Calculated properties

Zn7FeScO10 (R3m) | r2SCAN+U | spin-spiral energy gain over the lowest collinear state 14.9 meV per magnetic atom | spin-spiral twist rate q 368 ° per nm | spin-spiral period 10 Å | angular deviation δθ from collinearity for the nearest twisted spin pair in the magnetic spiral 60 degrees
FeMoO4 (I4_1md, #109) | r2SCAN+U | spin-spiral energy gain over the lowest collinear state 4.8 meV per magnetic atom | spin-spiral twist rate q 325 ° per nm | spin-spiral period 11 Å | angular deviation δθ from collinearity for the nearest twisted spin pair in the magnetic spiral 60 degrees
CrITe (I4_1md, #109) | r2SCAN+rVV10 | spin-spiral energy gain over the lowest collinear state 0.0 meV per magnetic atom | spin-spiral twist rate q 0 ° per nm | angular deviation δθ from collinearity for the nearest twisted spin pair in the magnetic spiral 0.00 degrees | fractional lowering of the spin-twist energy by competing exchange 55 %
BiIn2Te4 (I4/m, #87) | r2SCAN+rVV10 | spin-spiral energy gain over the lowest collinear state 0.0 meV per magnetic atom | angular deviation δθ from collinearity for the nearest twisted spin pair in the magnetic spiral 0.00 degrees | spin-spiral twist rate q 0 ° per nm
Ba4MoO12RuScZn (Pmmn, #59) | r2SCAN+U+rVV10 | spin-spiral energy gain over the lowest collinear state 1.0 meV per magnetic atom | spin-spiral twist rate q 148 ° per nm | spin-spiral period 24 Å | angular deviation δθ from collinearity for the nearest twisted spin pair in the magnetic spiral 85 degrees
AlMn2Pt2Si (P2_1/m, #11) | r2SCAN meta-GGA | spin-spiral energy gain over the lowest collinear state 0.0 meV per magnetic atom | spin-spiral twist rate q 0 ° per nm | angular deviation δθ from collinearity for the nearest twisted spin pair in the magnetic spiral 0.00 degrees
Al2MnS5V (P2/m, #10) | r2SCAN meta-GGA | spin-spiral energy gain over the lowest collinear state 0.0 meV per magnetic atom | spin-spiral twist rate q 0 ° per nm | angular deviation δθ from collinearity for the nearest twisted spin pair in the magnetic spiral 0.00 degrees
CoFeGaO7Sc2 (P6_3mc, #186) | r2SCAN+U | spin-spiral energy gain over the lowest collinear state 8.5 meV per magnetic atom | spin-spiral twist rate q 728 ° per nm | spin-spiral period 5 Å | angular deviation δθ from collinearity for the nearest twisted spin pair in the magnetic spiral 60 degrees
Cu5FeO13Sc6 (P-6m2, #187) | r2SCAN+U | spin-spiral energy gain over the lowest collinear state 16.5 meV per magnetic atom | spin-spiral twist rate q 743 ° per nm | spin-spiral period 5 Å | angular deviation δθ from collinearity for the nearest twisted spin pair in the magnetic spiral 60 degrees
Cd3Fe2Li5Mn2Rb7Se14 (C2, #5) | r2SCAN+rVV10 | spin-spiral energy gain over the lowest collinear state 0.0 meV per magnetic atom | angular deviation δθ from collinearity for the nearest twisted spin pair in the magnetic spiral 0.00 degrees | spin-spiral twist rate q 0 ° per nm
CaMnZnP2 (P2/m) | r2SCAN meta-GGA | spin-spiral energy gain over the lowest collinear state 0.0 meV per magnetic atom | fractional lowering of the spin-twist energy by competing exchange 10 % | angular deviation δθ from collinearity for the nearest twisted spin pair in the magnetic spiral 0.00 degrees | spin-spiral twist rate q 0 ° per nm
Co3O8Zn2 (P6_3mc, #186) | r2SCAN+U | spin-spiral energy gain over the lowest collinear state 0.2 meV per magnetic atom
La2MgMnO6 (R-3, #148) | r2SCAN+U | spin-spiral energy gain over the lowest collinear state 0.0 meV per magnetic atom | angular deviation δθ from collinearity for the nearest twisted spin pair in the magnetic spiral 0.00 degrees | spin-spiral twist rate q 0 ° per nm
CaFe2MgO5 (Cmcm, #63) | r2SCAN+U | spin-spiral energy gain over the lowest collinear state 0.0 meV per magnetic atom | spin-spiral twist rate q 0 ° per nm | angular deviation δθ from collinearity for the nearest twisted spin pair in the magnetic spiral 0.00 degrees
Cu4FeIn8Mn3O20 (Pmm2, #25) | r2SCAN+U | spin-spiral energy gain over the lowest collinear state 2.2 meV per magnetic atom | angular deviation δθ from collinearity for the nearest twisted spin pair in the magnetic spiral 88 degrees
Ba3Ir2O9 (P63/mmc) | r2SCAN meta-GGA | spin-spiral energy gain over the lowest collinear state 1.0 meV per magnetic atom | spin-spiral twist rate q 414 ° per nm | spin-spiral period 9 Å | angular deviation δθ from collinearity for the nearest twisted spin pair in the magnetic spiral 60 degrees
Cu2F9K3 (R-3c, #167) | r2SCAN meta-GGA | spin-spiral energy gain over the lowest collinear state 0.0 meV per magnetic atom | spin-spiral twist rate q 0 ° per nm | angular deviation δθ from collinearity for the nearest twisted spin pair in the magnetic spiral 0.00 degrees | fractional lowering of the spin-twist energy by competing exchange 100 %
O5TaW (P2_1/c, #14) | r2SCAN+U | spin-spiral energy gain over the lowest collinear state 0.0 meV per magnetic atom | spin-spiral twist rate q 0 ° per nm | angular deviation δθ from collinearity for the nearest twisted spin pair in the magnetic spiral 0.00 degrees | fractional lowering of the spin-twist energy by competing exchange 5 %
Co2Ga8Mn (Cmmm, #65) | r2SCAN meta-GGA | spin-spiral energy gain over the lowest collinear state 0.0 meV per magnetic atom | angular deviation δθ from collinearity for the nearest twisted spin pair in the magnetic spiral 0.00 degrees | spin-spiral twist rate q 0 ° per nm
CoIr (Pnma, #62) | r2SCAN meta-GGA | spin-spiral energy gain over the lowest collinear state 0.0 meV per magnetic atom | spin-spiral twist rate q 0 ° per nm | angular deviation δθ from collinearity for the nearest twisted spin pair in the magnetic spiral 0.00 degrees | fractional lowering of the spin-twist energy by competing exchange 70 %
CuFeSc2O5 (P-6m2) | r2SCAN+U | spin-spiral energy gain over the lowest collinear state 15.9 meV per magnetic atom | spin-spiral twist rate q 754 ° per nm
MnO3Tb (Pnma, #62) | r2SCAN meta-GGA | spin-spiral energy gain over the lowest collinear state 0.0 meV per magnetic atom | spin-spiral twist rate q 0 ° per nm | angular deviation δθ from collinearity for the nearest twisted spin pair in the magnetic spiral 0.00 degrees | fractional lowering of the spin-twist energy by competing exchange 85 %
Mg3IrO6 (P-31c) | r2SCAN meta-GGA | spin-spiral energy gain over the lowest collinear state 3.0 meV per magnetic atom | spin-spiral twist rate q 476 ° per nm | spin-spiral period 8 Å
NiIrSbO6 (P42nm) | r2SCAN+U | spin-spiral energy gain over the lowest collinear state 0.0 meV per magnetic atom | fractional lowering of the spin-twist energy by competing exchange 0.00 % | angular deviation δθ from collinearity for the nearest twisted spin pair in the magnetic spiral 0.00 degrees | spin-spiral twist rate q 0 ° per nm
Mg4O9Ru2 (P-3c1, #165) | r2SCAN meta-GGA | spin-spiral energy gain over the lowest collinear state 0.4 meV per magnetic atom
CuFeO5Rh2 (P6_3/mmc, #194) | r2SCAN+U+rVV10 | spin-spiral energy gain over the lowest collinear state 18.4 meV per magnetic atom | spin-spiral period 5 Å | angular deviation δθ from collinearity for the nearest twisted spin pair in the magnetic spiral 60 degrees | spin-spiral twist rate q 758 ° per nm
MnFe3In4O12 (P-6m2) | r2SCAN+U | spin-spiral energy gain over the lowest collinear state 10.4 meV per magnetic atom | spin-spiral twist rate q 715 ° per nm | spin-spiral period 5 Å | angular deviation δθ from collinearity for the nearest twisted spin pair in the magnetic spiral 60 degrees
FeIn2MnO6 (P-6m2, #187) | r2SCAN+U | spin-spiral energy gain over the lowest collinear state 9.2 meV per magnetic atom | spin-spiral twist rate q 712 ° per nm | spin-spiral period 5 Å | angular deviation δθ from collinearity for the nearest twisted spin pair in the magnetic spiral 60 degrees
Mn2NiZn (Fm-3m, #225) | r2SCAN meta-GGA | spin-spiral energy gain over the lowest collinear state 0.0 meV per magnetic atom | spin-spiral twist rate q 0 ° per nm | angular deviation δθ from collinearity for the nearest twisted spin pair in the magnetic spiral 0.00 degrees | fractional lowering of the spin-twist energy by competing exchange 40 %
Fe3Si2Zr (P6/mmm, #191) | r2SCAN meta-GGA | spin-spiral energy gain over the lowest collinear state 0.0 meV per magnetic atom | spin-spiral twist rate q 0 ° per nm | angular deviation δθ from collinearity for the nearest twisted spin pair in the magnetic spiral 0.00 degrees | fractional lowering of the spin-twist energy by competing exchange 35 %
Ca4O5V (R-3m, #166) | r2SCAN meta-GGA | spin-spiral energy gain over the lowest collinear state 0.0 meV per magnetic atom | angular deviation δθ from collinearity for the nearest twisted spin pair in the magnetic spiral 0.00 degrees | spin-spiral twist rate q 0 ° per nm
FeO8ScZn5 (R3m, #160) | r2SCAN+U | spin-spiral energy gain over the lowest collinear state 14.8 meV per magnetic atom